{"compound": "InCu3Se2", "space_group": "C2/m, no. 12", "method": "r2SCAN", "mean In-site bond distance (CN = 20) [Å]": 3.787}